DFT results

monoclinic Sr2CaWO6, (001) surface / DFT (r2SCAN) / surface energy: 1.11 J/m²
Hf3SiO8 (I-42m) / r2SCAN+rVV10 / magnetic moment: 0.00 μB per atom
SrY5ZnS5 (P4/nmm) / DFT (r2SCAN) / shear modulus: 49 GPa / Young's modulus: 122 GPa
ScMo3N6 (P6_3/mcm) / DFT (r2SCAN) / formation energy: -0.90 eV per atom
BaLaHOF2 (P2_1/m) / r2SCAN+rVV10 / shear modulus: 29 GPa / Young's modulus: 76 GPa
Ni9Si2As (P-3m1) / DFT (r2SCAN) / bulk modulus: 229 GPa
neodymium oxytelluride (I4/mmm) / hybrid DFT (HSE06) (remark: 4f levels left out) / calculated band gap: 2.26 eV
RbCa2Mo2O8(OH)·H2O (P1) / hybrid DFT (HSE06) / calculated least direct gap: 5.18 eV / calculated band gap with spin-orbit coupling: 5.17 eV / density: 3.25 g/cm³ / energy above competing phases: 31 meV/atom
ilmenite-type lithium metaarsenate / HISS / calculated band gap by HISS: 7.00 eV / calculated excess of the least direct gap over the band gap by HISS: 0.20 eV
Ce2Os3Si (R-3m), (20-25) surface / DFT (r2SCAN) (remark: perhaps lowered by a distortion) / surface energy: 1.62 J/m²
Pr2Ge2O7 (Fd-3m) / DFT (r2SCAN) / density: 6.70 g/cm³ / energy above competing phases: 105 meV/atom
CsYTe4 (P4/nmm) / r2SCAN+rVV10 / energy of the cheapest swap of two unlike atoms: 2.03 eV
Y2HfN2Se2 (I4_1/acd) / DFT (r2SCAN) / magnetic moment: 0.00 μB per atom
BaCd2WN4 (I-42m) / DFT (r2SCAN) / volume: 16.4 Å³ per atom
KSr3Nb8O16 (P2_1/m), spin polarisation off / DFT (r2SCAN) / volume: 13.7 Å³ per atom
Na4Ag2SnCl8 (I4/mmm) / r2SCAN+rVV10 / magnetic moment: 0.00 μB per atom
Y17Zr2N21 (Pmmm) / DFT (r2SCAN) / flatness of the equilibrium shape: 3.82 / share of the equilibrium shape on its main form of face: 71 %
HfZrPd2Au4 (P2/c), (101) surface / DFT (r2SCAN) / surface energy: 1.46 J/m²
silicon diiodide (Pnma), H_i defect / r2SCAN+rVV10, against HSE06's band edges / defect's donor level, below the conduction-band bottom: 0.97 eV / defect's acceptor level, above the valence-band top: 0.98 eV / defect's deepest level, from the nearer band edge: 0.78 eV
lutetium(III) telluride (C2/m) / r2SCAN+D4 / bulk modulus: 28 GPa
Cs15KLi16Co7O28(CO4) (P1) / r2SCAN+U / volume: 16.1 Å³ per atom
TaMoS4 (Pbcm), (001) surface / DFT (r2SCAN) / work function: 6.13 eV
YAg2SnTe4 (R-3m) / DFT (r2SCAN) / magnetic moment: 0.00 μB per atom
V2W (I4/mmm), (102) surface / DFT (r2SCAN) / surface energy: 3.08 J/m²